DFT results

[r2SCAN+rVV10] CaZn2(BO3)2 in P-3: closest B–O contact distance = 1.37 Å, closest Zn–O contact distance = 1.89 Å, closest Ca–O contact distance = 2.34 Å
[r2SCAN shifted to the HSE06 gap] Ag₃SbF₁₂ in P1̄: RI (long-wavelength limit) = 2.26, high-frequency dielectric constant = 5.09, n at 589 nm = 2.11, birefringence in the long-wavelength limit = 0.800, birefringence at 589 nm = 0.761, direct-transition absorption onset at α = 1 × 10⁴ cm⁻¹ = 1.80 eV
[r2SCAN+U] Ca2TiNbO6 in P21/m: G = 88.5 GPa, tensile modulus = 226 GPa, negative ratio of transverse to axial strain = 0.27, volumetric mass density = 4.43 g/cc, bulk modulus B = 166 GPa, universal elastic anisotropy index = 0.15
[r2SCAN] PdAg₄Au in C2/m: K_0 = 123 GPa